* PdTl2Po2 (space group Pbam, No. 55): r2SCAN+rVV10 mass density 10.23 g cm⁻³, signed distance to the hull of all other phases (positive above) 21 meV/atom, cohesion energy 3.06 eV per atom, electronic DOS g(EF) 0.30 per eV per atom
* BaGaSiH (space group P3m1, No. 156): r2SCAN meta-GGA mass density 4.72 g cm⁻³, signed distance to the hull of all other phases (positive above) -10 meV/atom, cohesion energy 3.50 eV per atom
* URu3C (space group Pm-3m, No. 221): DFT (PBEsol) mass density 13.27 g cm⁻³, electronic DOS g(EF) 1.58 per eV per atom
* MoONCl (space group P21/m, No. 11): r2SCAN+D4 mass density 3.65 g cm⁻³, signed distance to the hull of all other phases (positive above) 246 meV/atom
* RhCuGaAl (space group Cmme, No. 67): r2SCAN meta-GGA mass density 8.25 g cm⁻³, signed distance to the hull of all other phases (positive above) 9 meV/atom, cohesion energy 4.57 eV per atom, electronic DOS g(EF) 0.09 per eV per atom
* PtBeSi (space group Pnma, No. 62): r2SCAN meta-GGA mass density 10.19 g cm⁻³, cohesion energy 5.15 eV per atom, electronic DOS g(EF) 0.259 per eV per atom
* LuAl3O6 (space group R3, No. 146): r2SCAN meta-GGA mass density 6.14 g cm⁻³, signed distance to the hull of all other phases (positive above) 112 meV/atom, cohesion energy 6.58 eV per atom
* KBiTi2O6 (space group Pmc21, No. 26): DFT (PBEsol) mass density 6.01 g cm⁻³ [measured: K0.5Bi0.5TiO3 (alloy, tetragonal, P4mm): density = 5.77 g/cm³ (ceramic, 298 K, X-ray density, powder XRD Rietveld)]
* MoOsB4 (space group Pmma, No. 51): r2SCAN meta-GGA mass density 9.95 g cm⁻³, cohesion energy 6.80 eV per atom, electronic DOS g(EF) 0.168 per eV per atom
* ordered RbHg0.5Zn0.5P (space group P-6m2, No. 187): r2SCAN+rVV10 mass density 4.99 g cm⁻³, signed distance to the hull of all other phases (positive above) 59 meV/atom, cohesion energy 2.29 eV per atom
* cubic perovskite CsCdF3 (space group Pm-3m): r2SCAN meta-GGA mass density 5.60 g cm⁻³, signed distance to the hull of all other phases (positive above) -16 meV/atom, cohesion energy 3.61 eV per atom [measured: density = 5.639 g/cm³ (perovskite (cubic), 298 K, X-ray)]
* NSF3 (space group P63mc, No. 186): r2SCAN+D4 mass density 2.07 g cm⁻³, signed distance to the hull of all other phases (positive above) 447 meV/atom
* Li3P (space group Fm-3m, No. 225): r2SCAN meta-GGA mass density 1.65 g cm⁻³, signed distance to the hull of all other phases (positive above) 38 meV/atom, cohesion energy 2.79 eV per atom [measured: Li3P (Na3As type, P63/mmc): density = 1.43 g/cm³ (298 K)]
* KTlTe3 (space group Cc, No. 9): r2SCAN+rVV10 mass density 6.07 g cm⁻³, signed distance to the hull of all other phases (positive above) 12 meV/atom, cohesion energy 2.69 eV per atom
* CuZn3 (space group Pnma, No. 62): r2SCAN meta-GGA mass density 8.18 g cm⁻³, signed distance to the hull of all other phases (positive above) 9 meV/atom, cohesion energy 2.15 eV per atom, electronic DOS g(EF) 0.22 per eV per atom
* LaPdP (space group P63/mmc): r2SCAN meta-GGA mass density 7.24 g cm⁻³, cohesion energy 5.25 eV per atom, electronic DOS g(EF) 0.16 per eV per atom
* NaMg2AgP (space group P4/nmm, No. 129): r2SCAN+rVV10 mass density 3.49 g cm⁻³, signed distance to the hull of all other phases (positive above) 112 meV/atom, cohesion energy 2.72 eV per atom, electronic DOS g(EF) 0.30 per eV per atom
* Hf2NiIr4Pt (space group P4/mmm, No. 123): r2SCAN meta-GGA mass density 19.06 g cm⁻³, cohesion energy 7.27 eV per atom, electronic DOS g(EF) 0.508 per eV per atom
* Sc2Ir6C (space group Fm-3m): r2SCAN+rVV10 mass density 16.52 g cm⁻³, signed distance to the hull of all other phases (positive above) -83 meV/atom, cohesion energy 7.47 eV per atom, electronic DOS g(EF) 0.32 per eV per atom
* CaAl2Si2-type BaCd2As2: r2SCAN+rVV10 mass density 6.25 g cm⁻³, signed distance to the hull of all other phases (positive above) -87 meV/atom, cohesion energy 3.00 eV per atom
* SbTe2 (space group P-3m1, No. 164): DFT (PBEsol) mass density 6.79 g cm⁻³, electronic DOS g(EF) 0.64 per eV per atom
* MgCdIn4Se8 (space group F-43m): r2SCAN meta-GGA mass density 5.52 g cm⁻³, signed distance to the hull of all other phases (positive above) 21 meV/atom, cohesion energy 3.14 eV per atom
* Li2GeWO6 (space group R3, No. 146): r2SCAN meta-GGA mass density 6.45 g cm⁻³, signed distance to the hull of all other phases (positive above) 53 meV/atom, cohesion energy 5.39 eV per atom
* BiBr3 (space group P21/c, No. 14): r2SCAN+rVV10 mass density 5.94 g cm⁻³, signed distance to the hull of all other phases (positive above) 15 meV/atom, cohesion energy 2.55 eV per atom [measured: density = 5.7 g/cm³ (298 K), cohesive energy = 1.96 eV per atom (heats of formation)]
* YBiTe8 (space group P4mm, No. 99): rev-vdW-DF2 mass density 6.95 g cm⁻³, signed distance to the hull of all other phases (positive above) 69 meV/atom, electronic DOS g(EF) 0.43 per eV per atom
* Zn19Si9O36(SO4) (space group P1, No. 1): r2SCAN meta-GGA mass density 4.53 g cm⁻³, signed distance to the hull of all other phases (positive above) 50 meV/atom, cohesion energy 4.86 eV per atom
* NaZn4N3 (space group P-3m1, No. 164): r2SCAN meta-GGA mass density 5.60 g cm⁻³, cohesion energy 2.73 eV per atom, electronic DOS g(EF) 0.004 per eV per atom
* Bi4Re2O13 (space group P21): vdW-DF-cx mass density 7.87 g cm⁻³
* Sr2GeTeSe3 (space group Ama2, No. 40): r2SCAN meta-GGA mass density 4.55 g cm⁻³, signed distance to the hull of all other phases (positive above) 34 meV/atom, cohesion energy 3.89 eV per atom
* beta-P4S5: r2SCAN+rVV10 mass density 2.28 g cm⁻³, signed distance to the hull of all other phases (positive above) 18 meV/atom, cohesion energy 3.47 eV per atom [measured: density = 2.26 g/cm³ (β, single crystal, X-ray density, X-ray diffraction)]
* MgI3(SCN) (space group Pmn21, No. 31): r2SCAN+rVV10 mass density 3.63 g cm⁻³, signed distance to the hull of all other phases (positive above) 202 meV/atom, cohesion energy 3.44 eV per atom
* AgSn2F5 (space group I4/mmm, No. 139): r2SCAN+rVV10 mass density 5.79 g cm⁻³, signed distance to the hull of all other phases (positive above) 127 meV/atom, cohesion energy 3.95 eV per atom